First-principles data

A Zn atom (bonded to 4 O; 3.31 Å from the defect) at interstitial H (charge -1; as H on metal; nearest metals Zn at 1.6 Å, Zn at 1.8 Å, Zn at 2.2 Å, Zn at 3.3 Å and Zn at 3.3 Å) in amorphous In-Zn-O with In:Zn = 1:5 was studied in r2SCAN (remark: not checked against measurements; a learned potential made the glass; usually not the lowest form at this charge; includes a lasting rearrangement of the glass; without the cell's charged background, about 0.2 eV higher per unit of positive charge; with the core hole its sign may differ), where its initial-state Zn 1s core-level binding energy shift relative to the Zn average in the defect-free film equals 0.12 eV and its initial-state Zn 1s core-level shift (CLS) from the same atom's binding energy in the pristine structure equals 0.07 eV.
The reaction O-SiCl3* + OH → O-SiCl2(OH)* + Cl (ligand's substitution by a radical; following O-H* + SiCl4 → O-SiCl3* + HCl; the grafted Si is bonded to one O of the surface) on SiO2(101) (α-cristobalite, 4.9 single silanols/nm²) (1.63 nm² cell) was studied in HSE06-D3(BJ)//r²SCAN+rVV10 with a ωB97M-V cluster correction (remark: not checked against measurements; a barrierless path may exist; a lower path may exist), where its activation energy Ea measured from the adsorbed state equals 0.13 eV, its relative energy of the TS (separated reactants = 0) equals 0.05 eV, its reverse activation energy relative to the adsorbed products equals 1.29 eV and its overall barrier for reaction and desorption, taken as the largest uphill energy difference from any earlier to any later state equals 0.30 eV.
Within HSE06 on r²SCAN geometries, a Zn atom (bonded to 4 O; 2.24 Å from the defect) at an O vacancy (charge +2; the missing O was bonded to 1 In and 3 Zn; nearest metals Zn at 2.2 Å, In at 2.3 Å, Zn at 2.3 Å, Zn at 2.9 Å and Zn at 3.7 Å) in amorphous In-Ga-Zn-O (In:Ga:Zn = 5:1:6) (remark: such values missed their lab check; a learned potential made the glass; includes a lasting rearrangement of the glass) is found to have a QCC C_Q for Zn-67 of -8.3 MHz.
A Ga atom (neighbours O at 1.84, 1.85 and 1.87 Å; nearest metal In at 2.89 Å; 1.88 Å from the defect) with the most spin in its sphere at an O vacancy with one H 3.4 Å away (charge 0; as H on metal; the missing O was bonded to 2 In and 2 Ga; the metals nearest to the vacant site are Ga at 1.9 Å, In at 2.0 Å, Zn at 2.2 Å, Ga at 2.9 Å and Zn at 3.7 Å) in amorphous In-Ga-Zn oxide (In:Ga:Zn = 3:2:1) was studied in r2SCAN (remark: a learned potential made the glass; this form is never the stable one in HSE06), where its s-orbital spin population in the atom's PAW sphere equals 0.071 electrons, its np↑ − np↓ within the atomic PAW sphere equals 0.077 electrons and its atomic d spin population ρd within the PAW radius equals 0.013 electrons.
Within r2SCAN, oxygen vacancy near the Al2SiO5/GaN(0001) interface (1.1 Å into the amorphous Al2SiO5 from interface 2, the N face, (000-1), of GaN against Al2SiO5, at a site bonded to 2 Al + 1 Si, Fermi level at the VBM of GaN, against O2 molecules) (remark: one site in one model; not checked against measurements) is found to have a defect formation energy in charge state +1 of 4.42 eV and a defect formation energy in charge state 0 of 5.70 eV.
Within TASK, Ga vacancy near the interface of coherently strained Al0.5Ga0.5N on GaN(0001) (3.6 Å into the GaN from interface 1, the Ga face, (0001), of GaN against Al0.5Ga0.5N, at a site bonded to 4 N) (remark: one site in one model; the defect moves or rebonds away from this site; includes a wider rearrangement of the stack; the same calculation in HSE06 missed its lab check) is found to have an effective electron correlation energy, U_eff, of the defect in charge state +3 of 0.85 eV.
The reaction Si4H10(g) → Si2H5* + Si2H5* (dissociative adsorption; the two halves go to facing atoms of two dimer rows) at whichever two nearby dimer atoms give the lowest path (bare Ge and bare Ge) on clean Ge(001)-2×1 (2.56 nm² cell) was studied in r²SCAN+rVV10, where its TS bond distance Si-Ge, shorter of the two bonds formed in the reaction equals 2.70 Å, its TS bond distance Si-Ge, longer of the two bonds formed in the reaction equals 2.70 Å, its d(Si–Si) at the TS (bond cleaved) equals 2.60 Å and its lower bound on ν_imag at the transition state equals 217 cm⁻¹.
the reaction Cu(hfac)(cod)* → Cu(hfac)* + cod* on Al-terminated θ-CuAl2(001) precovered with 3.8 C2H5 per nm² (1.83 nm² cell, cod: 1,5-cyclooctadiene, hfac: hexafluoroacetylacetonate) was studied in harmonic transition-state theory on r²SCAN+rVV10//rev-vdW-DF2 (remark: the same calculation in rev-vdW-DF2 missed its lab check on clean surfaces' barriers; the surface itself rearranges; the layer rearranges into a higher form than its reference, and a lower one may exist; may be too fast, as any rise to the separated fragments isn't counted; further bonds break past the saddle), where its log10 of the probability of reaction per impinging gas molecule at 300 °C, provided the layer does not block it equals 0.0.
The (O_i + Hf_In) complex in bixbyite indium(III) oxide (charge 0, spin 1/2, on the In site with 6 O at a mean 2.19 Å, about C1 symmetry, nucleus: O with 1 Hf at 2.07 Å, 1 O at 2.09 Å and 2 In at 2.09 to 2.19 Å, 2.09 Å from the atom with the most spin) was studied in HSE06 (remark: this charge is never the stable one), where its ¹⁷O A-tensor eigenvalue of smallest magnitude equals -13.2 MHz, its intermediate-magnitude principal value of the ¹⁷O hyperfine tensor equals -13.8 MHz, its largest-magnitude principal value of the ¹⁷O hyperfine tensor equals -207 MHz and its core spin-polarisation contribution to A_iso(¹⁷O) equals 56.1 MHz.
the reactant complex of the gas-phase oxidative addition Ir(MeCp) + H2S → IrH(MeCp)(SH) (triplet) was studied in r²SCAN-D4//ωB97X-D3(BJ) (remark: not checked against measurements; strong spin-orbit coupling is left out), where its enthalpy minus the summed enthalpies of the isolated reactants, all at 298 K equals -173.4 kJ mol⁻¹.
an O vacancy in amorphous In-Mg oxide (In:Mg = 5:1) was studied in HSE06 (relaxed in HSE06) (remark: a learned potential made the glass; not checked against measurements; the RPA puts such levels lower in energy; leaves out sites that trap nothing; some of its traps are shallow in r2SCAN, and may ionise in a larger cell), where its spread (1σ) of the +2/0 defect transition level over sites equals 0.38 eV, its standard deviation over sites of the transition level ε(+2/0), including any exothermic hop at each charge equals 0.31 eV and its σ of the (+2/0) transition level over sites, same site for both charge states equals 0.29 eV.
An O atom (bonded to 2 Ga and 1 Zn; 2.68 Å from the defect) at an O vacancy holding one H (charge +1; as H on metal; the missing O was bonded to 2 Ga and 2 Zn; nearest metals Ga at 1.8 Å, Ga at 2.1 Å, Zn at 2.4 Å, Zn at 2.4 Å and Zn at 3.5 Å) in amorphous Ga-Zn-O with Ga:Zn = 1:1 was studied in r2SCAN (remark: not checked against measurements; a learned potential made the glass; without the cell's charged background, about 0.2 eV higher per unit of positive charge; with the core hole its sign may differ), where its initial-state O 1s core-level binding energy shift relative to the O average in the defect-free film equals -0.14 eV and its initial-state O 1s core-level shift (CLS) from the same atom's binding energy in the pristine structure equals 0.32 eV.